Calculated properties

1. pyrochlore Y2Mo2O7: TM net magnetization 0.4 μ_B/atom
2. Cu3POSe3 in Cm: SevenNet-0 (machine-learned potential) incompressibility 38 GPa
3. Ti4Mo3 in Cm, at 5 GPa: r2SCAN a-axis length 9.938 angstrom, lattice parameter b 3.147 angstrom, c-axis length 7.109 angstrom, ρ 7.251 g/cm^3, avg. NN distance rNN 2.634 angstrom, shortest Mo–neighbor distance in the first coordination shell 2.568 angstrom
4. Pt2Ti3Si4 in P3m1: mBEEF ΔEf -0.5 eV/atom
5. Sr2Cu2Al in R-3m, biaxial ε∥ = +1.2%, (0001) plane: r2SCAN atomic volume 30 Å3/atom
6. TaSn3SSe7 in P3m1: LDA (remark: doubtful: it includes the strain energy of another functional's geometry) ΔEf -0.4 eV/atom
7. potassium hexachlororuthenate(IV) in P-3m1: r2SCAN (remark: doubtful: two programs disagree under PBEsol) largest single-site spin moment (m_max) 1.473 μ_B
8. Ca4Mg4Si3Ge in I4mm, biaxial ε∥ = +1%, (001) plane: HSE06 calculated Eg (direct) 0.489 eV, energy relative to the unstrained structure 1.788 meV per atom, average in-plane normal stress (+ tensile, − compressive) 1.001 GPa
9. Au3BiSe4 in I-42m: PET-OMat-S (machine-learned potential) atomic volume 29 Å3/atom
10. indium monoselenide in P63mc: GW (G₀W₀@r2SCAN) calculated energy gap 1.3 eV; vs lab value: InSe (phase not stated): band gap = 1.2 eV (approximate)
11. Bi2YS4I in C2/m: r2SCAN (remark: doubtful: it relaxed to a cell whose proportions differ from the given one's by over 8%) calculated energy gap 1.7 eV
12. CaTiIrAl in F-43m: B1WC atomic volume 16 Å3/atom
13. HfSeI2 in R3m: HSE06 (remark: doubtful) harmonic mean of the directional hole effective masses 2.349 m_0
14. Mg2Y2O5 in P63/mmc, on the lattice of Mg2Sc2O5: MACE-MPA-0 (machine-learned potential) incompressibility 213 GPa
15. Mo3V2 in P4/mmm: PBEsol ΔEf -0.1 eV/atom
16. TiTaCr2N4 in Pmm2, at a pressure of 4.5 GPa: WC average DOS within approximately ±0.2 eV of the Fermi level 0.405 states/eV per atom, spin polarization P close to the Fermi level -13.01 %, largest single-site spin moment (m_max) 1.908 μ_B
17. Mg2CdHgSeTe3 in Pm: AM05 atomic volume 33 Å3/atom
18. C5H4N2O3Se2 in P-1: r2SCAN+D3(BJ) harmonic mean of the directional hole effective masses 2.214 m_0
19. EuCuSF in P4/nmm, +2% uniaxial strain along [001]: PBEsol largest single-site spin moment (m_max) 6.615 μ_B, energy relative to the unstrained structure 1.359 meV per atom, uniaxial stress σ (positive in tension) 1.577 GPa
20. MgSc2SiSe6 in R-3: HSE06 calculated Eg (direct) 1.448 eV, Hill shear modulus 27.34 GPa, Hill-averaged Young's modulus 70.06 GPa, elastic tensor component C11 86.80 GPa, elastic tensor component C12 30.88 GPa, elastic tensor component C13 34.35 GPa
21. Nb2Ru in P-3m1: PBEsol atomic volume 16 Å3/atom
22. HgCu8 in I4/mmm: PBEsol average DOS within approximately ±0.2 eV of the Fermi level 0.303 states/eV per atom, Hill shear modulus 48.35 GPa, Hill-averaged Young's modulus 131.4 GPa, elastic tensor component C11 228.4 GPa, elastic tensor component C12 96.42 GPa, elastic tensor component C13 139.2 GPa
23. W2CoIr in Pmma, biaxial ε∥ = -1.5%, (010) plane: r2SCAN maximum first-shell Co–neighbour separation r_max 2.728 angstrom, strain perpendicular to the (010) plane 1.080 %
24. Al3VO7 in R3m, constrained to the Ga3VO7 lattice: SCAN+rVV10 calculated Eg (direct) 3.592 eV
25. MgZnSiAl2 in I4mm: LDA average DOS within approximately ±0.2 eV of the Fermi level 0.311 states/eV per atom
26. KGaBr6 in P1, -3% [001] uniaxial strain, lateral dimensions fixed: PBEsol harmonic mean of the directional hole effective masses 2.147 m_0
27. BaPbSn2O6 in Amm2, +1% (001) biaxial strain, out-of-plane dimension fixed: r2SCAN energy relative to the unstrained structure 2.641 meV per atom, average in-plane normal stress (+ tensile, − compressive) 3.320 GPa
28. LiAgGa2Sn2Se8 in Imm2, constrained to the LiAgAl2Sn2Se8 lattice: AM05 calculated Eg (direct) 0.393 eV
29. CdBAsO5 in P3121: r2SCAN average electron effective mass 0.34 m_0
30. NaP3O4Br2 in Amm2: MACE-MPA-0 (machine-learned potential) (remark: without LO-TO splitting) highest phonon wavenumber at q = 0 (without LO–TO splitting) 582 cm^-1
31. Cu2CdHfSe4 in I-42m, uniaxially strained by -0.5% along [001]: HSE06 calculated Eg (direct) 2.121 eV, energy relative to the unstrained structure 0.088 meV per atom, uniaxial stress σ (positive in tension) -0.165 GPa
32. InSbS in C2/m: TASK calculated energy gap 1.8 eV